Task: estimate the r2SCAN+U result for Cs₂FeO(PO₄) (Cc).
Answer: theoretical minimum direct energy gap 3.24 eV

Task: estimate the r2SCAN0 result for strontium fluoride (Pnma).
Answer: theoretical minimum direct energy gap 10.82 eV, theoretical density 4.80 g cm⁻³ and decomposition energy ΔEd (compound minus competing phases) 31 meV atom⁻¹
As measured, SrF2 (fluorite, Fm-3m) has a density of 4.24 g/cm³.

Q: What does r2SCAN meta-GGA give for BaGaGeH (P3m1)?
A: The theoretical minimum direct energy gap is 0.57 eV.

Task: estimate the HSE06 hybrid DFT result for β-rubidium silanide.
Answer: theoretical minimum direct energy gap 3.07 eV

Q: What does HSE06 hybrid DFT give for AlSeCl₇ (R3m)?
A: The theoretical minimum direct energy gap is 3.84 eV.

Task: estimate the HSE06 hybrid DFT result for NbSBr (R3m).
Answer: theoretical minimum direct energy gap 1.19 eV

Q: What does r2SCAN meta-GGA give for CaMnO₂ (Fd3̄m)?
A: The theoretical minimum direct energy gap is 2.68 eV.

Q: What does HSE06 hybrid DFT give for scheelite-type KOsO₄?
A: The theoretical minimum direct energy gap is 1.63 eV and the theoretical density is 4.55 g cm⁻³.

Task: estimate the HSE06 hybrid DFT result for Cs₂CdO₂ (Pbcn).
Answer: theoretical minimum direct energy gap 3.00 eV

Task: estimate the r2SCANh result for GaAl2P3 (Cmc21).
Answer: theoretical minimum direct energy gap 2.95 eV, theoretical density 2.94 g cm⁻³ and decomposition energy ΔEd (compound minus competing phases) 10 meV atom⁻¹

Task: estimate the HSE06 hybrid DFT result for CsScSe₂ (P6₃/mmc).
Answer: theoretical minimum direct energy gap 2.99 eV

Task: estimate the r2SCANh result for LiNbN₂ (Fdd2).
Answer: theoretical minimum direct energy gap 1.85 eV and theoretical density 5.25 g cm⁻³